compound  space group  case  measured  method  remark  result
CaCu5-type ThFe5(0001) surface  -  slab: large  -  r²SCAN  -  O adsorption energy (r2SCAN) -1.857 eV
NaSbSe2  R-3m  -  NaSbSe2 (β, NaCl type, high-temperature modification, Fm-3m): density 4.73 g/cm³ (X-ray density)  r²SCAN  -  calculated density 4.86 g/cm³; energy relative to competing phases 33 meV per atom; cohesive energy 2.89 eV/atom
Sr4GaSb  Pmn21  (110) surface  -  r2SCAN+rVV10  -  work function φ 2.65 eV
NdRh3Sb2(201) surface  C2/m  -  -  r²SCAN  -  work function φ 3.16 eV
SrV2O6  Pnma  (011) surface  -  r²SCAN  -  surface energy 0.63 J/m^2
ZrGe2(021) surface  Cmcm  -  -  r²SCAN  on (021), next to Ge and Zr  activation barrier Ea for H2(ads) dissociation calculated with the r2SCAN functional 0.45 eV; r2SCAN activation energy for H2 dissociation from the gas phase 0.34 eV; dissociative chemisorption energy of H2 with fragments on neighbouring sites at the r²SCAN level -0.21 eV; transition-state (TS) energy for H2 splitting at the r2SCAN level 0.34 eV
LiCaSb(001) surface  Pnma  -  -  r2SCAN+rVV10  -  surface energy 0.84 J/m^2
Pd6S(0001) surface  P-31c  -  -  r²SCAN  on (0001), next to Pd  activation barrier Ea for H2O(ads) dissociation calculated with the r2SCAN functional 1.19 eV; r2SCAN activation energy for H2O dissociation from the gas phase 0.74 eV; dissociative chemisorption energy of H2O with fragments on neighbouring sites at the r²SCAN level -0.02 eV; transition-state (TS) energy for H2O splitting at the r2SCAN level 0.742 eV
BiP5  P21/m  (100) surface  -  r2SCAN+rVV10  -  valence band maximum below the vacuum level 4.38 eV
CdZr4N3  P63/mmc  -  -  r²SCAN  -  mean atomic volume 14.7 Å³/atom
Ti3Ge  I-4  -  -  a calculation of the electrons' pair interaction (RPA screening on LDA's bands, with Morel-Anderson retardation)  -  renormalised Coulomb pseudopotential (phonon energy 25 meV) 0.12
Zr2ZnAs(100) surface  P21/m  -  -  r²SCAN  -  work function φ 4.24 eV